Computed values

r²SCAN+D3(BJ) gives monoclinic Ag2PF8 (C2/m) a density of states within about 0.4 eV of the Fermi level of 0.230 states/eV per atom.